DFT (PBEsol) gives HfTi3Zn4 (I4/mmm) a volume of 16 Å³/atom.